Calculated properties

Al4As3Ga2Sb3 in Pm, #6 / DFT-PBEsol / lattice parameter a 7.226 Å / length of lattice vector b 4.180 Å / c 10.25 Å / D_calc 4.494 g/cm³ / mean NN distance 2.519 Å / angle β between the conventional lattice vectors a and c 90.05 deg
Ca4S3Se in Pm-3m, #221 / DFT-r2SCAN / volume per atom 23.9 Å^3/atom